When ordered ScFe$_2$Si$_{0.5}$Ge$_{0.5}$C (Amm2, no. 38) is calculated with SevenNet-l3i5 (machine-learned potential), the isotropic aggregate V$_S$ is 2.936 km/s and the θ$_D$ from elastic constants is 422.4 K.
We ran rev-vdW-DF2 on I$_\text{Se}$ (site 6 of 7) in ordered Hf$_{0.6}$Zr$_{0.4}$Se$_{1.4}$Te$_{0.6}$ (P3m1, no. 156) (substituted fraction x = 1/21) (remark: doubtful: it includes the strain energy of another functional's geometry) and found that its ΔE$_{sub}$ is 0.50 eV.
We ran optPBE-vdW on As$_\text{Si}$ (5-fold site) in Ba$_2$Au$_4$AgSi$_3$ (C222, no. 21) (substituted fraction x = 1/9) and found that its DOS within ~0.4 eV of E$_F$ is 0.383 states/eV per atom.
When GaAl$_5$(10-10) surface (P-3m1, no. 164) (9.9 Å slab) is calculated with r2SCAN+D3(BJ), the DOS within ~0.2 eV of E$_F$ is 0.393 states/eV per atom.
When Al$_\text{Ge}$ (4-fold site) in a sheet of Ge$_2$Te$_3$ (x_Al = 6.25%) is calculated with DFT (r2SCAN), the work function φ is 5.12 eV.
We ran MACE-MPA-0 (machine-learned potential) on Ca$_8$Pd$_3$Au$_3$Zn$_2$ (Fmm2, no. 42) and found that its cell volume per atom is 25.3 Å3/atom.
We ran DFT (PBEsol) on AgBC4PN3 (R3m) and found that its ε$_∞$ (isotropic average) is 2.922, its mean long-wavelength refractive index is 1.709 and its n$_e$ − n$_o$ is 0.236.
We ran PET-OMat-S+D3(BJ) (machine-learned potential) on Te$_\text{S}$ (next to 3 Sn) in HfSn$_3$S$_2$Se$_6$ (Pm, no. 6) (substituted fraction x = 1/8) and found that its ΔE$_{sub}$ is 0.68 eV.
When Sr6Y3CdAg5 (C2/m) (far pair) is calculated with HSE12s, the DOS within ~0.4 eV of E$_F$ is 0.783 states/eV per atom.
When the (110) surface of TaMnCo2 (Fm-3m) (4.2 Å film) is calculated with DFT (PBEsol), the total magnetic moment per atom is 1.02 μ_B/atom.
When V$_\text{La}$ (q = 0) (next to 18 Pt) in LaPt$_4$Ni (P-31m, no. 162) (36-atom simulation cell) is calculated with DFT (r2SCAN), the DOS within ~0.4 eV of E$_F$ is 0.743 states/eV per atom.
When a neutral H interstitial in Rb2ScInCl6 (R-3) (30-atom cell) is calculated with hybrid DFT (HSE06), the calculated largest energy gap near the Fermi level is 1.846 eV, the calculated ε(lowest unoccupied) − ε(highest occupied) is 1.846 eV and the net magnetic moment of the simulation cell (spin only) is 1 μB.
We ran PET-OMat-S (machine-learned potential) on vanadium substituting for Ni in beta-NiAl (substituted fraction x = 1/16) and found that its ΔE$_{sub}$ is 1.77 eV.
When V$_\text{Ge}$ (q = 0) in ordered Hf$_{0.5}$Zr$_{0.5}$Ge (R-3m, no. 166) (52-atom simulation cell) is calculated with DFT (PBEsol), the DOS within ~0.4 eV of E$_F$ is 0.299 states/eV per atom.
We ran DFT (r2SCAN) on Ti$_3$Co$_2$Zn (P4/mmm, no. 123) and found that its DOS within ~0.4 eV of E$_F$ is 1.041 states/eV per atom.
We ran DFT-LDA on Ag$_\text{Se}$ (q = 0) in AgCu$_2$SbSe$_4$ (I-42m, no. 121) (32-atom supercell, elemental reference states) (remark: doubtful: it includes the strain energy of another functional's geometry) and found that its formation energy E$_f$ is 1.23 eV.
We ran PET-OMat-S (machine-learned potential) on Nb$_5$Cr$_4$Fe(110) surface (P4/mmm, no. 123) (8.6 Å slab) and found that its surface energy γ is 2.37 J/m2.
When La$_2$NbIr$_4$Ge$_3$ (P-4m2, no. 115) is calculated with BLYP, the DOS within ~0.4 eV of E$_F$ is 0.626 states/eV per atom.
We ran DFT (PBEsol) on a (100) thin film of SrCuO$_2$ (approx. thickness 9 Å, Zn instead of the outermost Cu) (remark: doubtful) and found that its spin polarization around the Fermi energy is 7.11 %.
We ran SG4 on Ti$_2$Nb$_2$CN$_3$ (P4mm, no. 99) and found that its DOS within ~0.4 eV of E$_F$ is 0.424 states/eV per atom.
We ran DFT-LDA on Ag substituting for Pt in PtAu3 (P-6m2) (1 in 9) (remark: doubtful: it includes the strain energy of another functional's geometry) and found that its ΔE$_{sub}$ is 0.08 eV.
We ran DFT (r2SCAN) on vacancy-ordered double perovskite Cs$_2$TeCl$_6$(111) surface (12.0 Å slab) and found that its average nearest-neighbor distance is 2.801 Å, its slab thickness d between the centres of the outermost atoms is 9.056 Å and its minimum distance between any two atoms is 2.544 Å.
We ran DFT (PBEsol) on V$_4$W$_3$Cr(110) surface (P4/mmm, no. 123) (6.4 Å slab) and found that its surface energy γ is 3.26 J/m2.
We ran GW (G0W0@r2SCAN) on ordered Ga$_{0.5}$Al$_{0.5}$Sb(100) surface (Pmn2$_1$, no. 31) (13.0 Å slab) and found that its calculated minimum vertical band gap is 1.976 eV.
We ran DFT-LDA on Al$_\text{Pt}$ in orthorhombic PtSi (Pnma, no. 62) (substituted fraction x = 1/16) (remark: doubtful: it includes the strain energy of another functional's geometry) and found that its ΔE$_{sub}$ is 2.01 eV.
We ran PET-OMat-S (machine-learned potential) on Ba$_4$Sr$_2$Ca$_3$ (C2/m, no. 12) and found that its bulk elastic modulus is 10 GPa.
We ran DFT (r2SCAN) on As$_\text{Sn}$ in V$_3$Sn (P4/mmm, no. 123) (substituted fraction x = 1/8) and found that its length of lattice vector a is 4.105 Å, its length of lattice vector c is 3.522 Å, its mean dopant–neighbour distance over the 12 closest atoms is 2.717 Å and its relative change in volume per atom is -1.471 %.
We ran WC on SrCaSnO$_4$ (Cmcm, no. 63) and found that its conduction-band effective mass is 0.35 m0.
When Bi substituting for Sb (5-fold site) in Sr2MgPd4Sb3 (P-4m2) (16.7% Bi) is calculated with HISS, the DOS within ~0.4 eV of E$_F$ is 0.308 states/eV per atom.
When Ta3Pt5 (Cmmm) is calculated with DFT (r2SCAN), the calculated VBM–CBM gap is 0.00 eV.
When a (0001) thin film of Sc$_3$Rh$_2$ (approx. thickness 11 Å, Lu instead of the outermost Sc) is calculated with DFT (PBEsol), the average nearest-neighbor distance is 2.730 Å, the separation of the outermost nuclei along the surface normal is 9.403 Å and the nearest-neighbour separation between a substitutional atom and the host film is 2.799 Å.
We ran DFT (r2SCAN) on La$_2$PTe(11-20) surface (R3m, no. 160) (8.5 Å slab) and found that its work function φ is 2.75 eV.